Crystal, System, Method, Remark, Conversion reaction energy [eV]
pristine CuO(111) surface, "reaction Cu* + BF3(g) → [1 B in Cu's place, with 1 F adsorbed]* + CuF2(g) at a top Cu atom (originally bonded to 3 O), 1.39 nm² cell", HSE06-D3(BJ)//r2SCAN+rVV10, not checked against measurements; r2SCAN+rVV10 distorts this crystal's cell, 2.29
clean rutile TiO2(110) surface, "reaction Ti* + 2 Zn(CH3)2(g) → [2 Zn in Ti's place]* + Ti(CH3)4(g) at a top Ti atom (originally bonded to 5 O), 1.15 nm² cell", RPBE//r2SCAN+rVV10, not checked against measurements; sensitive to the slab's thickness, 4.81
clean m-ZrO2(-111), "reaction Zr* + 2 In(CH3)3(g) → [2 In in Zr's place, with 2 CH3 adsorbed]* + Zr(CH3)4(g) at a top Zr atom (originally bonded to 6 O), 1.33 nm² cell", HSE06-D3(BJ)//r2SCAN+rVV10, not checked against measurements; a state may be metastable, 2.77